Calculated properties

MACE-MPA-0 (machine-learned potential) predicts that tetragonal Mg$_3$BN$_3$ (P4/mmm, no. 123) (+2% (001) biaxial strain) has an energy relative to the unstrained structure of 5.249 meV atom⁻¹ and a ⟨σ$_∥$⟩ (tension positive) of 3.785 GPa. DFT-r2SCAN gives monoclinic K$_2$MgZnSTe$_2$ (Cm, no. 8) (at the lattice parameters of K$_2$ZnCdSTe$_2$) (remark: without LO-TO splitting) a highest phonon wavenumber at q = 0 (without LO–TO splitting) of 370 cm-1. DFT-HSE06 predicts that orthorhombic Cs$_2$P$_2$S$_5$O (Imm2, no. 44) has a density of 2.584 g/cm³, a ⟨d$_{NN}$⟩ of 2.242 Å, an a-axis lattice constant of 7.302 Å, a length of lattice vector b of 9.362 Å, a unit cell dimension c of 9.474 Å and an average distance between each S atom and its closest neighbour of 1.996 Å. DFT-PBEsol gives tetragonal Al$_4$InP$_4$Sb (I$\bar{4}$, no. 82) a polycrystalline longitudinal sound velocity of 6.107 km/s, a S-wave velocity of the polycrystalline material of 3.385 km/s and a Θ$_D$ (elastic) of 395.5 K. SOGGA predicts that Ni2Ga2Al (P-3m1) (-1% biaxial strain in the (0001) plane) has a calculated band gap of 0.00 eV. DFT-HSE06 gives trigonal Ru$_3$IrNi$_2$ (P3m1, no. 156) a mean atomic volume of 12.6 Å³ per atom. PET-OMat-S (machine-learned potential) predicts that tetragonal Co$_2$PtNi (I4/mmm, no. 139) has a G$_H$ of 94.33 GPa, an E$_{Hill}$ of 238.1 GPa, an elastic tensor component C$_{11}$ of 251.7 GPa, an elastic tensor component C$_{12}$ of 149.1 GPa, an elastic tensor component C$_{13}$ of 114.0 GPa and an elastic tensor component C$_{33}$ of 246.8 GPa. DFT-HSE06 predicts that monoclinic Al$_2$InGa$_2$As$_5$ (Cm, no. 8) has a mean atomic volume of 23.9 Å³ per atom.